First-principles data

[transition-state theory on rev-vdW-DF2//r2SCAN+rVV10] β-Si₃N₄(0001) with 6.0 surface NH₂ and 6.0 surface NH species per square nanometre, reaction N-H* + AlMe3 → N-AlMe2* + CH4 (first ligand exchange), 1.50 nm² surface cell (remark: r2SCAN+rVV10 missed its lab check on barriers): log10 of the rate constant of crossing the barrier in s⁻¹ (from the adsorbed state, 400 °C) = 5.1
[RPBE//r2SCAN+rVV10] bare Ru(10-10), reaction BuSH → C4H9S* + H* (by C-H scission; BuSH = butanethiol), 0.92 nm² cell (remark: not checked against measurements; its electronic state is in doubt; r2SCAN+rVV10's magnetism here may be an artefact): reaction energy (from the separated reactants to the adsorbed products) = -0.52 eV
[r2SCAN-D4//PBE0-D3(BJ)] gas-phase reaction Ru2Cl4(CO)6 → 2 RuCl2(CO)3 (remark: not checked against measurements): dissociation enthalpy at 298 K = 191.3 kJ/mol
[ωB97X-D3(BJ)] gaseous TiHCl⁻, quartet, anion of: chlorohydridotitanium (remark: a ground state's spin is unsure): zero-point energy = 0.109 eV
[LAK on r2SCAN geometries] low-density amorphous InGaZnO₄ (5.24 g/cm³), Ga atom (neighbours O at 1.81, 1.82 and 1.85 Å; nearest metal Zn at 3.05 Å; 1.92 Å from the defect) at an O vacancy (charge +1; the missing O was bonded to 2 Ga and 2 Zn; nearest metals Ga at 1.7 Å, Ga at 1.9 Å, Zn at 2.5 Å, Zn at 3.3 Å and Zn at 3.7 Å) (remark: a learned potential made the glass; this form is never the stable one in HSE06): net s spin on the atom (in its PAW sphere) = 0.028 electrons, net p spin on the atom (in its PAW sphere) = 0.047 electrons, net d spin on the atom (in its PAW sphere) = 0.014 electrons
[HISS] vacant O site in amorphous In–Ga–Zn oxide (In:Ga:Zn = 3:2:1), 174-atom supercell, sample 4, E_F at the CBM, referenced to ½O₂ (remark: a learned potential made the glass; not checked against measurements): formation energy at the most stable site (charge +2) = 2.50 eV, formation energy at the most stable site (charge 0) = 2.92 eV
[RPBE on r2SCAN+rVV10 geometries] polar Pca2_1 Hf₀.₅Zr₀.₅O₂(001) slab between the (110) faces of two tungsten electrodes shorted together, 8 cation planes thick, ordered alloy, bcc W strained to fit the film, single domain, polarization counted from cubic fluorite, with Si in place of all the outermost cations at its top interface, polarized toward the top interface (remark: the same calculation in HSE06 missed its lab check): electron barrier (interface that the polarization points away from) = 1.35 eV, electron barrier (interface that the polarization points toward) = 1.08 eV, hole barrier (interface that the polarization points away from) = 2.81 eV, hole barrier (interface that the polarization points toward) = 3.08 eV
[transition-state theory on rev-vdW-DF2//r2SCAN+rVV10] Cu (111), bare, reaction HfCp2Cl2 → Hf(C5H5)2Cl* + Cl* (HfCp2Cl2 = dichlorobis(cyclopentadienyl)hafnium) at a full inhibitor layer of acetic acid (bound by AcOH → C2H3O2* + ½ H2; 6.7 per nm²), less one molecule per cell,, 1.48 nm² supercell, gas pressure 10 Pa (remark: not checked against measurements; a product has no bond to the surface, and might desorb; the inhibitors move aside, over an unknown barrier; the product can fall back, so it assumes a further step that takes 1 s; with estimated vibrations): log10 of the net rate per site in s⁻¹, ignoring competing reactions (150 °C) = -24.8, log10 of the net rate per site in s⁻¹, ignoring competing reactions (250 °C) = -22.6, log10 of the net rate per site in s⁻¹, ignoring competing reactions (350 °C) = -21.1
[HISS + transition-state theory with r2SCAN prefactors] V_O defect in amorphous In-Ga oxide, In/Ga = 1/2, 180-atom supercell, sample 2 (remark: a learned potential made the glass; not checked against measurements; corrected for the glass's own relaxation): log10 of the defect's diffusivity in cm²/s (charge +2, at 100 °C) = -25.1, log10 of the defect's diffusivity in cm²/s (charge +2, at 200 °C) = -20.0, log10 of the defect's diffusivity in cm²/s (charge +2, at 300 °C) = -16.8, log10 of the defect's diffusivity in cm²/s (charge +2, at 400 °C) = -14.4
[one-shot HSE06 on r2SCAN+rVV10 orbitals and geometries] free-standing ZrO₂ slab (parent phase: monoclinic P21/c, orientation: (-111), cation layers: 6), bare, doped with 2 N for O and 1 O vacancy per 44 Å² cell, dopants in the outermost cation layer (remark: not checked against measurements; the k-mesh can miss a band edge): ionisation energy (face near the dopants) = 6.48 eV, ionisation energy (far face) = 7.37 eV, electron affinity (face near the dopants) = 1.65 eV, electron affinity (far face) = 2.54 eV, calculated band gap (counting any surface states) = 4.83 eV
[RPBE//r2SCAN+rVV10] clean Si(001)-(2×1) with one As atom in the nearest equivalent top-layer site not bonded to the reaction site, reaction PH3(g) → PH2* + H* (dissociative adsorption) at the two atoms of one dimer (bare Si and bare Si), 2.36 nm² surface cell (remark: r2SCAN+rVV10 missed its lab check on barriers; the adsorbed state is at another site): activation barrier (from the adsorbed state) = 0.70 eV
[r2SCAN + Kubo-Greenwood on PBEsol geometries] TiSi2 [Fddd], antisite disorder, long-range order parameter 0.51, where 1 is ordered and 0 random, atoms at rest, averaged over directions (remark: not checked against measurements; the lattice partly rebuilt itself on relaxing; a cell changed shape, which a film might not allow; not fully relaxed): residual resistivity = 168 μΩ cm
[LAK on r2SCAN geometries] amorphous mixed oxide of indium, gallium and zinc in the atomic proportions 4:1:1, O atom (bonded to 3 In and 1 Zn at 2.05 to 2.24 Å), melt-quench model no. 2, without defects (remark: such values missed their lab check; a learned potential made the glass): quadrupole coupling C_Q of ¹⁷O = 1.62 MHz
[ωB97X-D3(BJ)] gaseous Sn(allyl), name: (allyl)tin: zero-point energy = 1.887 eV
[r2SCAN+rVV10] amorphous Al₂O₃ with 7.2 OH per 100 Å² of surface, reaction Mo(CO)6 → Mo(CO)5* + CO at a full inhibitor layer of acetic acid (bound by AcOH + OH* → C2H3O2* + H2O; 5.4 per nm²), 1.11 nm² supercell (remark: not checked against measurements; a surface atom is drawn up, over an unknown barrier; one patch of a glass that a learned potential made; the reference layer relaxed to a lower form; the slab has a lower form): reaction energy (from the separated reactants to the adsorbed products) = 1.15 eV, reaction energy (from the separated reactants to the separated products) = 1.33 eV
[scalar-relativistic PBE0] an isolated pair of neutral P and Ba atoms, lowest electronic state found, relative to the separate atoms (remark: not checked against measurements): interaction energy (2 Å apart) = 0.664 eV, interaction energy (2.2 Å apart) = -1.286 eV, interaction energy (2.4 Å apart) = -2.015 eV
[r2SCAN-D4//ωB97X-D3(BJ)] gas-phase dissociative electron attachment e⁻ + CMe4 → CH2tBu⁻ + H, parent molecule: neopentane (remark: not checked against measurements): thermochemical threshold energy at 0 K = 4.17 eV
[PBEsol on rescaled r2SCAN geometries] titanium aluminide [P4/mmm], unsupported (111) film with a thickness of 0.69 nm, made, slab of 3 atomic layers, T = 300 K, current in the [11-2] direction, Miller indices based on the 4-atom cell (remark: not checked against measurements; functionals differ widely on its moments; another spin state competes): ballistic conductance per width (Fermi level shifted by -0.2 eV) = 4.38 G₀/nm, ballistic conductance per width (Fermi level shifted by -0.1 eV) = 4.88 G₀/nm, ballistic conductance per width (Fermi level shifted by +0.1 eV) = 6.52 G₀/nm, ballistic conductance per width (Fermi level shifted by +0.2 eV) = 6.37 G₀/nm
[PBE0-D3(BJ)] gaseous InMe(OMe)2: In-C distance (centre to ligand) = 2.123 Å, In-O distance (centre to ligand) = 1.989 Å, intrinsic atomic orbital charge on the central In = 1.24 e, Bader charge on the central In = 1.60 e
[r2SCAN+rVV10] SiMe3(NMe2) adsorbed on Si(100)-(2×1), with one OH and one H on each dimer, and every OH on the same side of the row, undissociated, 0.85 molecules/nm² (remark: not checked against measurements): adsorption energy (negative if bound) = -0.82 eV
[scalar-relativistic r2SCAN] an isolated pair of neutral Si and Lu atoms, lowest electronic state found, the interaction energy over the bare nuclei's repulsion (remark: not checked against measurements): screening function (0.25 Å apart) = 0.164, screening function (0.3 Å apart) = 0.124, screening function (0.35 Å apart) = 0.0966, screening function (0.4 Å apart) = 0.0766, screening function (0.45 Å apart) = 0.0615, screening function (0.5 Å apart) = 0.0495
[r2SCAN with a full core hole] amorphous mixed oxide of indium, gallium and zinc in the atomic proportions 3:1:2, O atom (neighbours Zn at 1.97 Å (which has 4 O), In at 2.10 Å (6 O), In at 2.16 Å (5 O), In at 2.31 Å (5 O)), quenched sample no. 1, free of defects, convolved with a 1 eV broadening function, energies calibrated on the observed peak of ZnO (remark: not checked against measurements; a learned potential made the glass): peak cross-section of the O K-edge absorption (1st of 4 peaks) = 1.05 Mb, peak cross-section of the O K-edge absorption (2nd of 4 peaks) = 0.69 Mb, peak cross-section of the O K-edge absorption (3rd of 4 peaks) = 0.78 Mb, peak cross-section of the O K-edge absorption (4th of 4 peaks) = 0.37 Mb
[rev-vdW-DF2//r2SCAN+rVV10] 5-coordinate surface site on α-AlF₃(01-12), reaction Al(NMe3)* + NMe3(g) → Al(NMe3)2* at a top Al atom (originally bonded to 5 F), 1.92 nm² surface cell (remark: not checked against measurements; a state may be metastable): reaction energy of the ligand's uptake = 0.97 eV
[RPBE//rev-vdW-DF2] the reaction HiPr-amd* → iPr-amd* + H* on Al/Ni-terminated NiAl(110), HiPr-amd: N,N'-diisopropylacetamidine, iPr-amd: N,N'-diisopropylacetamidinate (remark: not checked against measurements): reaction energy (each species adsorbed separately) = 0.30 eV